[HSE06 on r2SCAN geometries] a-InGaZnO4 (cooling rate 270 K/ps), Zn atom (bonded to 5 O at 1.88 to 2.24 Å), defect-free, quenched sample 1 (remark: such values missed their lab check; a learned potential made the glass): C_Q(⁶⁷Zn) = -24.3 MHz